{"compound": "MgBeGe2P4", "space_group": "I-4", "system": "-2.4% biaxial strain in the (001) plane", "method": "DFT-r2SCAN", "lowest ω_opt(Γ) (< 0 if imaginary) [1/cm]": 119.9, "mean electronic dielectric constant ε_∞": 9.287, "mean long-wavelength refractive index": 3.047}
{"compound": "CaGa2TiO6", "space_group": "R3", "method": "GW (G0W0 from HSE06)", "calculated E_g [eV]": 5.80}
{"compound": "SnC", "space_group": "Imm2", "method": "rMS-RPBEl", "calculated E_g [eV]": 0.00}
{"compound": "V2MoSi", "space_group": "Ama2", "method": "DFT-PBEsol", "remark": "doubtful: the average over energy may be far from the value at the Fermi level itself, and can even change the other way", "mean density of states in a window of roughly ±0.2 eV centred on E_F [states/eV per atom]": 0.753}